Calculated properties

| Compound | Symmetry | Case | Method | Mean outward shift of the defect site's first shell of neighbours [Å] | Largest shift of a host atom [Å] |
|---|---|---|---|---|---|
| trigonal NbWS3Se | P3m1 | neutral sulfur vacancy (site 3 of 3), 24-atom simulation cell | PBE+D3(BJ) | 0.129 | 0.308 |
| tetragonal ordered Zr0.5Ti0.5H | P-4m2 | neutral zirconium vacancy, 32-atom simulation cell | DFT (PBE) | -0.135 | 0.146 |
| cubic ordered Zn0.25Cd0.75Se | P-43m | neutral selenium vacancy, 32-atom simulation cell | r2SCAN meta-GGA | -0.295 | 0.647 |
| tetragonal HfZrN2F2 | P-4m2 | neutral fluorine vacancy, 24-atom simulation cell | DFT (PBEsol) | -0.037 | 0.065 |